With r²SCAN, we obtain for a (021)-oriented surface of ordered Ga0.125Al0.875N [Cm] (Al4N4 termination above GaAl3N4, from the bulk band edges) an electron affinity (EA) of 1.67 eV.
Calculations on Er on Zn's site in Zn2Ge2AsP3 [C2] with HSE06 (remark: 4f levels left out) yield a charge-state transition level (1+/0) referenced to the VBM of 1.64 eV, a charge-state transition level (1+/0) under the CBM of 0.16 eV, a charge-state transition level (0/1-) referenced to the VBM of 1.77 eV and a charge-state transition level (0/1-) under the CBM of 0.03 eV.